transition-state theory on rev-vdW-DF2//r2SCAN+rVV10 gives the reaction MoF6 → MoF5* + F* at a full inhibitor layer of acetylacetone (enol) (bound by Hacac → C5H7O2* + ½ H2; 3.4 per nm²) on pristine TiN(100) (1.78 nm² cell, gas at 10 Pa) (remark: not checked against measurements; a product has no bond to the surface, and might desorb; each molecule is taken to wait as the bound ion; from a constrained structure, not a true saddle; its electronic state is in doubt; the top may be a constrained point on the way into the layer; with estimated vibrations) a log10(k_−1/s⁻¹) for the reverse step at 400 °C of -3.1.
transition-state theory on optB88-vdW//r2SCAN+rVV10 predicts that the reaction C4H11O3Si* + H2O → Si(nBu)(OH)3 + OH* at a full inhibitor layer of butyltrihydroxysilane (bound by Si(nBu)(OH)3 → SiC4H11O3* + ½ H2; 5.4 per nm²) on bare Cu(111) (1.48 nm² cell, gas at 10 Pa) (remark: r2SCAN+rVV10 missed its lab check on layers' densities and losses; a higher saddle may lie on the way; a lower path may exist) has a log10(k_−1/s⁻¹) for the reverse step at 250 °C of 12.7 and a decadic logarithm of the reaction probability per incident molecule at 250 °C of -10.4.
transition-state theory on optB88-vdW//r2SCAN+rVV10 predicts that the reaction C3H7Si* → C3H7* + Si* at a full inhibitor layer of trichloro(propyl)silane (bound by Si(nPr)Cl3 → SiC3H7* + 3 Cl*; 1.3 per nm²) on bare (110) face of tungsten (1.48 nm² cell) (remark: r2SCAN+rVV10 missed its lab check on layers' densities and losses; the products may lie far above their lowest places; with estimated vibrations) has a log10(k_−1/s⁻¹) for the reverse step at 250 °C of 10.4.